First-principles data

TaWSe4 [P-3m1]
functional: PBE+D3(BJ)
formation enthalpy: -0.7 eV atom⁻¹

hexagonal LaIr<sub>3</sub>GeSi [P6<sub>3</sub>/mmc]
functional: PBEsol
formation enthalpy: -0.8 eV atom⁻¹

trigonal Fe<sub>3</sub>Co<sub>10</sub>Ni [P3m1]
functional: PBEsol
formation enthalpy: 0.0 eV atom⁻¹

rhombohedral NaTaN<sub>2</sub> [R-3m]
functional: rSCAN
remark: doubtful: it includes the strain energy of another functional's geometry
formation enthalpy: -1.1 eV atom⁻¹